DFT results

Q: What does r²SCAN give for Sc2IrZn16 (space group R3m)?
A: The colour parameter L* is 79, the a* value is 1, the colour coordinate b* is 1 and the CIELAB chroma C* is 2.

Task: estimate the r²SCAN result for Bi24B2O39 (space group P1).
Answer: E_f -1.36 eV atom⁻¹

Q: What does r²SCAN shifted to the HSE06 gap give for (NH4)3Ga2(PO4)3 (space group C2/c)?
A: The RI at 589 nm (9° from the c axis) is 1.59, the refractive index at 589 nm nearly normal to the bc plane is 1.60 and the b-axis refractive index at 589 nm is 1.61.

Task: estimate the r²SCAN result for Y2Pd3P (space group Fmmm).
Answer: bare plasma frequency ωpl 2.42 eV, r.m.s. Fermi speed 4.02 ×10⁵ m/s, ρλ 36.3 ×10⁻¹⁶ Ω m², lowest Drude plasma frequency 0.94 eV, maximum plasma energy ħω_p 2.96 eV and figure of merit ρλ along the optimal transport axis 24.2 ×10⁻¹⁶ Ω m²

Q: What does r²SCAN give for Na2Pr4O2Cl9 (space group P2_1/m)?
A: The electron effective mass is 6.60 m₀.

Q: What does r²SCAN give for Rb2SrZn3F12 (space group R-3m)?
A: The average Bader volume of Rb is 27.0 Å3, the average Bader volume of Sr is 16.3 Å3, the average Bader volume of Zn is 7.5 Å3 and the average Bader volume of F is 14.9 Å3.

Experimentally, BiOF (zavaritskite, P4/nmm) has a density of 9 g/cm³ (measured specific gravity).
Q: What does r²SCAN+rVV10 give for BiOF (bismuthyl fluoride) (space group Pnma)?
A: The shear modulus G is 34.6 GPa, the Young's modulus is 90.6 GPa, the ν is 0.31, the mass per unit volume is 9.49 g/cm³, the modulus of hydrostatic compression is 77.9 GPa and the universal anisotropic index is 0.66.

Task: estimate the r²SCAN+U result for Zn2Mn3O8 (space group C2/m).
Answer: B0 163 GPa

Q: What does r²SCAN give for Ca3IrSn3 (space group C2/m)?
A: The average Bader volume of Ca is 15.2 Å3, the average Bader volume of Ir is 31.4 Å3 and the average Bader volume of Sn is 36.6 Å3.

Task: estimate the r²SCAN result for YbMn6Ge6 (space group Amm2).
Answer: fractional change in magnetic moment per fractional change in volume 1.29 and modulus of hydrostatic compression 61.9 GPa

Task: estimate the r²SCAN result for BaPdWO6 (space group P312).
Answer: average volume per atom 15.2 Å³/atom

Task: estimate the r²SCAN result for BaMg2Pt2 (space group I4/mmm).
Answer: absorption cross section per particle volume (C_abs/V) for a small sphere immersed in water, 400 to 700 nm 21 μm²/μm³ and absorption cross section per particle volume (C_abs/V) for a small sphere immersed in water, 700 to 1350 nm 8.3 μm²/μm³

Q: What does r²SCAN give for Y2Ag2NpS6 (space group C2/m)?
A: The hole mass mh at 10 degrees from [101] is 1.7 m₀, the hole mass mh at 5 degrees from [10−1] is 2.0 m₀ and the m*h,b is 2.4 m₀.

Task: estimate the r²SCAN+rVV10 result for ordered CoSe1.5S0.5 (space group C2/m).
Answer: ⟨q_Bader⟩(Co) 0.58 e, ⟨q_Bader⟩(Se) -0.23 e and ⟨q_Bader⟩(S) -0.47 e

Q: What does r²SCAN give for Ce3Ru4Al12 (space group P6_3/mmc)?
A: The shear modulus G is 81.8 GPa, the Young's modulus is 200 GPa, the ν is 0.22, the mass per unit volume is 5.89 g/cm³, the modulus of hydrostatic compression is 121 GPa and the universal anisotropic index is 0.07.

Q: What does r²SCAN+rVV10 give for RbK2MgBr5 (space group Immm)?
A: The ⟨q_Bader⟩(Rb) is 0.88 e, the ⟨q_Bader⟩(K) is 0.85 e, the ⟨q_Bader⟩(Mg) is 1.72 e and the ⟨q_Bader⟩(Br) is -0.86 e.

Q: What does r²SCAN+rVV10 give for NaSbPo2 (space group C2/c)?
A: The average Bader volume of Na is 10.4 Å3, the average Bader volume of Sb is 30.1 Å3 and the average Bader volume of Po is 47.9 Å3.

Task: estimate the r²SCAN result for ThPt2Ge2 (space group P4/nmm).
Answer: average volume per atom 19.1 Å³/atom

Q: What does r²SCAN give for ZnGa8Al6 (space group P-3)?
A: The reflectance dip wavelength is 510 nm and the reflectivity at the dip wavelength is 80 %.

Task: estimate the r²SCAN+rVV10 result for Cs3CoO2 (space group Pnma).
Answer: net spin moment 0.00 Bohr magnetons per atom

Q: What does r²SCAN give for Ti2Sn3 (space group Cmce)?
A: The average volume per atom is 20.9 Å³/atom.

Q: What does r²SCAN give for CaNi4In (space group F-43m)?
A: The DOS at the Fermi level is 0.59 per eV per atom.

Q: What does r²SCAN shifted to the HSE06 gap give for Na4Li5(BO3)3 (space group C2/c)?
A: The direct absorption edge (α = 1 μm⁻¹) is 6.69 eV, the calculated blueshift of the absorption onset from the bandgap is 0.89 eV, the direct absorption edge (α = 10 μm⁻¹) is 7.50 eV, the linear absorption coefficient (direct transitions, 589 nm) is 0.00 per μm and the limiting efficiency of a 0.5-micrometre-thick solar cell based on the direct absorption spectrum is 0.0 %.

Q: What does r²SCAN give for RbNa2VO4 (space group I-42m)?
A: The electric field gradient (EFG) Vzz at rubidium nuclei is -1.34 ×10²¹ V/m², the ηQ(Rb) is 0.00, the absolute value of eQV_zz/h at the rubidium nucleus is 4.32 MHz, the highest zero-field quadrupole resonance frequency of the Rb nuclei is 2.16 MHz, the electric field gradient (EFG) Vzz at sodium nuclei is 1.87 ×10²¹ V/m² and the ηQ(Na) is 0.00.